Computed values

[evGW0] AgTaO3 in R3c, on the r2SCAN structure: calculated bandgap = 3.99 eV
[HISS] Gd(NO3)(OH)2 in P21, on the r2SCAN+rVV10 structure: calculated bandgap = 6.41 eV